DFT results

DFT-r2SCAN run on Ga2CaAs2O7 [R32] (remark: signs depend on the cell's orientation) finished: electrooptic constant r11 = -1.83 pm/V, electrooptic constant r41 = 0.00 pm/V
DFT-r2SCAN run on kesterite ZnAg2GeS4 [I-4] (remark: signs depend on the cell's orientation) finished: electrooptic constant r41 = -3.35 pm/V, electrooptic constant r63 = -3.19 pm/V, electrooptic constant r51 = 0.20 pm/V, electrooptic constant r13 = -0.15 pm/V
DFT-r2SCAN run on AuAsO4 [I-4] (remark: signs depend on the cell's orientation) finished: electrooptic constant r51 = 4.11 pm/V, electrooptic constant r41 = -3.67 pm/V, electrooptic constant r13 = 2.70 pm/V, electrooptic constant r63 = -1.90 pm/V
DFT-r2SCAN run on BiRb3O3 [P2_13] (remark: signs depend on the cell's orientation) finished: electrooptic constant r41 = -0.08 pm/V
r²SCAN and r²SCAN+rVV10 run on Zn3HgTe4 [Pmn2_1] (remark: signs depend on the cell's orientation) finished: electrooptic constant r33 = -6.76 pm/V, electrooptic constant r13 = 3.36 pm/V, electrooptic constant r23 = 3.05 pm/V, electrooptic constant r51 = 3.00 pm/V, electrooptic constant r42 = 2.81 pm/V
DFT-r2SCAN run on ZnMg2As2 [P3m1] (remark: signs depend on the cell's orientation) finished: electrooptic constant r33 = -1.34 pm/V, electrooptic constant r22 = -1.06 pm/V, electrooptic constant r51 = -0.58 pm/V, electrooptic constant r13 = 0.01 pm/V
DFT-r2SCAN run on CuGaSeS [I212121] (remark: signs depend on the cell's orientation) finished: electrooptic constant r41 = -2.68 pm/V, electrooptic constant r52 = -2.54 pm/V, electrooptic constant r63 = -2.41 pm/V
r²SCAN and r²SCAN+rVV10 run on HgMg2Te3 [Cc] (remark: signs depend on the cell's orientation) finished: electrooptic constant r42 = -3.86 pm/V, electrooptic constant r13 = -3.08 pm/V, electrooptic constant r31 = -0.99 pm/V, electrooptic constant r53 = 0.46 pm/V
r²SCAN and r²SCAN+rVV10 run on BiSr2Ba2SbO [I4mm] (remark: signs depend on the cell's orientation) finished: electrooptic constant r13 = 3.55 pm/V, electrooptic constant r33 = -1.63 pm/V, electrooptic constant r51 = 0.47 pm/V
r²SCAN and r²SCAN+rVV10 run on YAlSe3 [Pm] (remark: signs depend on the cell's orientation) finished: electrooptic constant r42 = -0.84 pm/V, electrooptic constant r23 = 0.83 pm/V, electrooptic constant r53 = -0.30 pm/V, electrooptic constant r62 = 0.26 pm/V
DFT-r2SCAN run on CaSbF5 [Cc] (remark: signs depend on the cell's orientation) finished: electrooptic constant r21 = -0.37 pm/V, electrooptic constant r51 = -0.36 pm/V, electrooptic constant r31 = -0.05 pm/V, electrooptic constant r13 = -0.04 pm/V
DFT-r2SCAN run on La3AlO6 [Cmc21] (remark: signs depend on the cell's orientation) finished: electrooptic constant r51 = -1.63 pm/V, electrooptic constant r13 = -1.38 pm/V, electrooptic constant r23 = -1.36 pm/V, electrooptic constant r33 = 0.42 pm/V, electrooptic constant r42 = -0.33 pm/V
DFT-r2SCAN run on BiYO2S [P3m1] (remark: signs depend on the cell's orientation) finished: electrooptic constant r13 = -8.26 pm/V, electrooptic constant r51 = -6.22 pm/V, electrooptic constant r22 = -2.36 pm/V, electrooptic constant r33 = -2.18 pm/V
r²SCAN and r²SCAN+rVV10 run on Cd3Mg2TeS4 [I-4m2] (remark: signs depend on the cell's orientation) finished: electrooptic constant r13 = 1.92 pm/V, electrooptic constant r51 = 1.71 pm/V
r²SCAN and r²SCAN+rVV10 run on CaSb2F12 [C2] (remark: signs depend on the cell's orientation) finished: electrooptic constant r63 = -0.04 pm/V, electrooptic constant r43 = -0.01 pm/V
r²SCAN and r²SCAN+rVV10 run on In2CdSe4 [I-42m] (remark: signs depend on the cell's orientation) finished: electrooptic constant r41 = 4.06 pm/V, electrooptic constant r63 = 4.05 pm/V
r²SCAN and r²SCAN+rVV10 run on GaInZnTeSe3 [P1] (remark: signs depend on the cell's orientation) finished: electrooptic constant r52 = 4.23 pm/V, electrooptic constant r41 = 4.17 pm/V, electrooptic constant r63 = 3.81 pm/V, electrooptic constant r22 = 0.86 pm/V, electrooptic constant r43 = 0.81 pm/V, electrooptic constant r23 = 0.49 pm/V
r²SCAN and r²SCAN+rVV10 run on Ba4Si2Te5Se3 [P1] (remark: signs depend on the cell's orientation) finished: electrooptic constant r51 = -0.22 pm/V, electrooptic constant r23 = -0.18 pm/V, electrooptic constant r41 = 0.11 pm/V, electrooptic constant r52 = -0.06 pm/V, electrooptic constant r12 = 0.04 pm/V, electrooptic constant r63 = 0.03 pm/V
DFT-r2SCAN run on Mg3HgS4 [Pmn21] (remark: signs depend on the cell's orientation) finished: electrooptic constant r33 = 2.29 pm/V, electrooptic constant r13 = -1.52 pm/V, electrooptic constant r51 = -1.35 pm/V, electrooptic constant r23 = -1.18 pm/V, electrooptic constant r42 = -1.09 pm/V
DFT-r2SCAN run on Sr3Ga3Ge2TaO14 [P321] (remark: signs depend on the cell's orientation) finished: electrooptic constant r11 = 0.66 pm/V, electrooptic constant r41 = 0.25 pm/V
DFT-r2SCAN run on CdAg2SiSeS3 [Cm] (remark: signs depend on the cell's orientation) finished: electrooptic constant r42 = 2.68 pm/V, electrooptic constant r51 = -2.48 pm/V, electrooptic constant r13 = -2.23 pm/V, electrooptic constant r23 = 1.75 pm/V, electrooptic constant r11 = -0.44 pm/V, electrooptic constant r31 = -0.38 pm/V
DFT-r2SCAN run on AlGaSr2S5 [Cmc2_1] (remark: signs depend on the cell's orientation) finished: electrooptic constant r13 = 1.35 pm/V, electrooptic constant r51 = 0.96 pm/V, electrooptic constant r42 = -0.89 pm/V, electrooptic constant r23 = 0.39 pm/V, electrooptic constant r33 = 0.36 pm/V
DFT-r2SCAN run on Mg2ScSbO6 [R3] (remark: signs depend on the cell's orientation) finished: electrooptic constant r33 = 3.80 pm/V, electrooptic constant r13 = -1.70 pm/V, electrooptic constant r22 = -1.33 pm/V, electrooptic constant r11 = 0.65 pm/V, electrooptic constant r51 = -0.41 pm/V, electrooptic constant r41 = 0.40 pm/V
r²SCAN and r²SCAN+rVV10 run on In2ZnSe3S [P1] (remark: signs depend on the cell's orientation) finished: electrooptic constant r33 = 0.12 pm/V, electrooptic constant r23 = 0.11 pm/V, electrooptic constant r21 = -0.06 pm/V, electrooptic constant r43 = -0.06 pm/V, electrooptic constant r22 = -0.04 pm/V, electrooptic constant r62 = -0.03 pm/V
DFT-r2SCAN run on KLiN2H4S2O6 [P21] (remark: signs depend on the cell's orientation) finished: electrooptic constant r22 = -0.99 pm/V, electrooptic constant r12 = 0.61 pm/V, electrooptic constant r52 = 0.47 pm/V, electrooptic constant r43 = -0.40 pm/V, electrooptic constant r63 = 0.37 pm/V, electrooptic constant r61 = 0.36 pm/V
DFT-r2SCAN run on TiAg3F7 [R3m] (remark: signs depend on the cell's orientation) finished: electrooptic constant r51 = -3.06 pm/V, electrooptic constant r22 = 2.46 pm/V, electrooptic constant r33 = 1.70 pm/V, electrooptic constant r13 = -1.12 pm/V
DFT-r2SCAN run on Pr2Be2GeO7 [P-421m] (remark: signs depend on the cell's orientation) finished: electrooptic constant r63 = -0.19 pm/V, electrooptic constant r41 = -0.09 pm/V
DFT-r2SCAN run on AlY3O6 [Cmc2_1] (remark: signs depend on the cell's orientation) finished: electrooptic constant r23 = -1.05 pm/V, electrooptic constant r33 = 0.92 pm/V, electrooptic constant r51 = -0.85 pm/V, electrooptic constant r13 = -0.62 pm/V, electrooptic constant r42 = -0.31 pm/V
DFT-r2SCAN run on wurtz-kesterite ZnAg2SiS4 (remark: signs depend on the cell's orientation) finished: electrooptic constant r11 = 2.78 pm/V, electrooptic constant r21 = -1.48 pm/V, electrooptic constant r62 = -1.43 pm/V, electrooptic constant r53 = -1.39 pm/V, electrooptic constant r31 = -1.36 pm/V, electrooptic constant r23 = 0.72 pm/V
DFT-r2SCAN run on Zn4Se3S [P-43m] (remark: signs depend on the cell's orientation) finished: electrooptic constant r41 = 2.26 pm/V
DFT-r2SCAN run on CuLi2Sb [F-43m] (remark: signs depend on the cell's orientation) finished: electrooptic constant r41 = -3.60 pm/V
r²SCAN and r²SCAN+rVV10 run on wurtzite ZnTe (remark: signs depend on the cell's orientation) finished: electrooptic constant r33 = -4.16 pm/V, electrooptic constant r13 = 1.77 pm/V, electrooptic constant r51 = 1.63 pm/V